Calculated properties

HO5PSn (P-1) / r²SCAN shifted to the HSE06 gap / refractive index for 589 nm light polarised at an angle of 10° to the a-axis 1.66 / refractive index at 589 nm at 41° to the c axis 1.66 / refractive index at 589 nm in a direction 24° from the b axis 1.69
AgC2NaO6 (R-3) / r²SCAN shifted to the HSE06 gap / ordinary refractive index at 589 nm 2.16 / refractive index along the c axis at 589 nm 1.14